DFT results

We ran r2SCAN+rVV10 on AuMnSe₂ (#72) and found that its electrons per atom (filled shells, Mn 3d) is 5.4, its band centre from the Fermi level (filled shells, Mn 3d) is -2.85 eV, its electrons per atom (filled shells, Au 5d) is 9.6, its band centre from the Fermi level (filled shells, Au 5d) is -3.83 eV, its electrons per atom (filled shells, Se 4p) is 4.5 and its band centre from the Fermi level (filled shells, Se 4p) is -2.96 eV.